Computed values

With PET-OMat-S (machine-learned potential), we obtain for Cd₃S₂Se in P3m1 (external pressure of 3 GPa) a V/N of 26 Å³ per atom.
Calculations on FeB-type TiSi in Pnma ((001) plane strained biaxially by +3.6%, remaining dimensions unchanged) with r2SCAN (remark: doubtful) yield a density of electronic states g(E) within roughly 0.2 eV on either side of the Fermi level of 0.304 states/eV per atom.
With LDA, we obtain for CuSb₂Au in Cmmm (fixed AgSb₂Au cell) a density of electronic states g(E) within roughly 0.2 eV on either side of the Fermi level of 0.406 states/eV per atom and a mean carrier speed at the Fermi energy of 11.61 10⁵ m/s.
Calculations on SrCaCu₂S₄ in P4/mmm with SevenNet-l3i5 (machine-learned potential) yield a modulus of rigidity (Hill average) of 22.40 GPa, an aggregate Young's modulus Y (VRH) of 60.07 GPa, a C11 of 110.3 GPa, a C12 of 61.61 GPa, a C13 of 32.44 GPa and a C33 of 98.50 GPa.
With EAM (force field), we obtain for CoNiCu in I4mm a modulus of rigidity (Hill average) of 70.82 GPa, an aggregate Young's modulus Y (VRH) of 184.7 GPa, a C11 of 278.9 GPa, a C12 of 64.75 GPa, a C13 of 129.8 GPa and a C33 of 207.8 GPa.
Calculations on ordered In₀.₂₅Ga₀.₇₅Se in P3m1 with SevenNet-0+D3(BJ) (machine-learned potential) yield a V/N of 26 Å³ per atom.
Calculations on TiNbGe₂ in Cmmm (-0.5% (001) biaxial strain) with r2SCAN yield a density of electronic states g(E) within roughly 0.2 eV on either side of the Fermi level of 0.485 states/eV per atom, a mean carrier speed at the Fermi energy of 4.396 10⁵ m/s, a strain energy Es of 0.489 meV/atom and a half-trace of the in-plane stress tensor (compression negative) of -0.916 GPa.
With PBE, we obtain for CaMnO₂ in C2/m an a-axis lattice constant of 5.706 Å, a length of lattice vector b of 3.302 Å, a lattice constant c of 5.636 Å, a mass per unit volume of 4.227 g/cm³, an avg. NN distance rNN of 2.294 Å and an interaxial angle β in the conventional cell of 110.0 degrees.
Calculations on Mo2S3Te in P-6m2 (-2% biaxial strain in the (0001) plane) with LDA yield a V/N of 18 Å³ per atom.
Calculations on wurtzite InAs in P63mc with PBE (remark: doubtful) yield a C44 of 20.00 GPa, an isotropic Poisson ratio (VRH) of 0.299, an estimated Vickers hardness (empirical correlation) of 3.473 GPa, a longitudinal sound velocity vl (polycrystalline) of 3.869 km/s, a transverse sound velocity vt of the polycrystalline aggregate of 2.072 km/s and a Debye temperature from elastic constants of 223.2 K. When InAs (F-43m) is measured, the Poisson's ratio is 0.28 (polycrystal), the Knoop hardness is 380 kgf/mm² (25 g load, orientation-dependent), the longitudinal speed of sound is 4.35 km/s and the transverse speed of sound is 2.35 km/s. When InAs (zinc blende, F-43m) is measured, the Debye temperature is 247 K.
Calculations on Pb₅S₂Se₂Te in R-3m with PET-OMat-S (machine-learned potential) yield a compression modulus of 46 GPa.
Calculations on Ba₂CuWO₆ in P4/mmm (ordered P4/mmm structure with 33% unlike-atom pairs) with PET-OMat-S (machine-learned potential) yield an energy relative to the Fm-3m ordering of 31.10 meV/atom.